monoclinic In5GaSb6 in C2, (100) surface plane, 13.7 Å film / r²SCAN+D4 / ionization energy: 4.7 eV